Simulation summary

| compound | symmetry | theory | result |
|---|---|---|---|
| ZnNi4Y | Cmmm | r²SCAN | atomic volume 13.7 Å^3/atom |
| C14H28CoNa2O20 | P-1 | r2SCAN+U+rVV10 | EFG tensor eigenvalue V_zz for Na -0.66 ×10²¹ V/m²; Na-site field-gradient asymmetry parameter 0.13; Na quadrupolar coupling magnitude 1.66 MHz; highest nuclear quadrupole resonance frequency of sodium 0.830 MHz; EFG tensor eigenvalue V_zz for Co 10.2 ×10²¹ V/m²; Co-site field-gradient asymmetry parameter 0.81 |